[r²SCAN with HSE06 band edges] ZnRh2O4 (Fd-3m), Al on Zn's site (remark: further charges may be stable): number of unpaired spins in charge state +1 = 0.00, number of unpaired spins in charge state 0 = 1
[r²SCAN with HSE06 band edges] BiScO4 (#65), nitrogen substitutional on oxygen, 4j site at (0, 0.2, 0.5): number of unpaired spins in charge state +1 = 0.00, number of unpaired spins in charge state 0 = 1